Within r²SCAN+rVV10, K2Sn2O3 in I213 is found to have a net magnetic moment μ of 0.0 μB per atom.
Within r²SCAN+rVV10, SbS2 in C2/m is found to have a net magnetic moment μ of 0.0 μB per atom.
Y2AlTe2Cl5 in C2/m was studied in r²SCAN, where its net magnetic moment μ equals 0.0 μB per atom.
Within r²SCAN+rVV10, PtAuTe4 in P2/m is found to have a net magnetic moment μ of 0.0 μB per atom.